We ran r2SCAN+rVV10 on CuPtSe2 (P21/m) and found that its computed energy gap is 0.00 eV.
We ran r2SCAN+rVV10 on Ta2Ni5Ir2Se (I4/mmm) and found that its mass density is 13.30 g cm⁻³, its decomposition energy (negative if stable) is 13 meV atom⁻¹, its crystal binding energy relative to isolated atoms is 6.37 eV atom⁻¹ and its DOS(EF) is 0.26 per eV per atom.
We ran r2SCAN on ZrAu2Al2 (I4/mmm) and found that its enthalpy of formation is -0.51 eV atom⁻¹.
When Ir2MnGa (P4/mmm) is calculated with r2SCAN, the average volume per atom is 13.9 Å³ per atom.
When Fe2Co (P-3m1) is calculated with r2SCAN, the average volume per atom is 11.4 Å³ per atom.
When zinc-blende CuCl (F-43m) is calculated with r2SCAN, the mass density is 4.28 g cm⁻³ and the crystal binding energy relative to isolated atoms is 3.15 eV atom⁻¹. When it is measured, the density is 4.14 g/cm³ (nantokite, measured specific gravity) and the cohesive energy is 3.16 eV per atom (heats of formation).
We ran r2SCAN on Ni5Pt6 (P1) and found that its enthalpy of formation is -0.08 eV atom⁻¹.
When InAlSn3N4 (P3m1) is calculated with r2SCAN+rVV10, the average volume per atom is 19.6 Å³ per atom.
When Li3Mn4CuP4 (P-42m) is calculated with r2SCAN, the shear modulus is 45 GPa and the Young's modulus is 110 GPa.
We ran HSE06 on BaB3C2N (Pmma) and found that its computed energy gap is 0.00 eV.
We ran r2SCAN on TlAgS2 (I-4m2) and found that its mass density is 6.50 g cm⁻³, its decomposition energy (negative if stable) is 59 meV atom⁻¹ and its crystal binding energy relative to isolated atoms is 2.89 eV atom⁻¹.
We ran r2SCAN on GaPO4 (P-43m) and found that its shear modulus is 70 GPa and its Young's modulus is 192 GPa.
When the Ba3SrMg2Ir2O12(100) surface (Pn-3m) is calculated with r2SCAN (remark: may be polar), the γ_surf is 1.29 J m-2.
When YC (Pbam) is calculated with r2SCAN+rVV10, the average volume per atom is 17.3 Å³ per atom.
We ran r2SCAN, Reuss's bound at 300 K on ZnSc2S4 (Fd-3m) and found that its r2SCAN-calculated K_Reuss at 300 K is 79.5 GPa.
We ran PBEsol on Fe4ZnSi3 (Im-3m) and found that its shear modulus is 139 GPa and its Young's modulus is 352 GPa.
When Zn2Ga2O5 (Pmc21) is calculated with r2SCAN, the mass density is 5.98 g cm⁻³, the decomposition energy (negative if stable) is 50 meV atom⁻¹ and the crystal binding energy relative to isolated atoms is 4.41 eV atom⁻¹.
When Mn3AlAs3 (C2221) is calculated with r2SCAN+rVV10, the magnetic moment per atom is 0.71 μB per atom.
When SrNbWO6 (Pmn21) is calculated with r2SCAN (remark: the magnetic order is undecided), the magnetic moment per atom is 0.03 μB per atom.
We ran r2SCAN on the TiNbFe4Sn2(211) surface (P4/mmm) and found that its γ_surf is 1.88 J m-2.
We ran r2SCAN+rVV10 on HgReCl6 (R-3) and found that its average volume per atom is 23.4 Å³ per atom.
When NiRhSe4 (P21/c) (double counting: fixed, bands: r2scan, kelvin: 600) is calculated with r2SCAN+DMFT at 600 K with a fixed double counting, paramagnetic, the band gap of the paramagnetic state from DMFT is 0.0 eV, the largest persistent on-site moment along one axis in the paramagnetic DMFT solution is 0.58 μB and the largest DMFT instantaneous on-site magnetic moment (z component) is 1.21 μB.
We ran r2SCAN on Zr4PtSi4 (P21/c) and found that its enthalpy of formation is -0.90 eV atom⁻¹.
When FeO (P42/mmc) is calculated with a test of r2SCAN+U's magnetic order (no splitting calculated), the mean AM spin splitting at the HSE06 level is 0.000 eV.